Calculated properties

- Y3AuAl3Si2 (space group P-62m), (10-10) surface, 6.0 Å film: r²SCAN near-Fermi-level density of states (DOS, window half-width ≈ 0.2 eV) 0.230 states/eV per atom
- ω-tungsten diboride: LDA near-Fermi-level density of states (DOS, window half-width ≈ 0.4 eV) 0.263 states/eV per atom